Computed values

We ran DFT-r2SCAN on orthorhombic Pb₄SSe₂Te (Pmmm) and found that its G_H is 28.75 GPa, its polycrystalline Young's modulus (Hill) is 72.85 GPa, its Poisson's ratio (Voigt–Reuss–Hill average) is 0.267, its longitudinal wave velocity of the polycrystalline aggregate is 3.371 km/s and its polycrystalline shear wave velocity is 1.901 km/s. When tetragonal GeZnSe₂ (P4mm) (at 6 GPa) is calculated with DFT (LDA), the mean density of states in a window of roughly ±0.2 eV centred on E_F is 0.408 states/eV per atom and the average Fermi velocity is 5.395 10⁵ m/s. We ran GW (G0W0 from PBE) on trigonal SiGe (P3m1) and found that its theoretical direct gap E_g,dir is 1.124 eV. We ran SevenNet-0+D3(BJ) (machine-learned potential) on tetragonal MgMnTe₂ (P-4m2) and found that its ΔE_f is -0.43 eV/atom.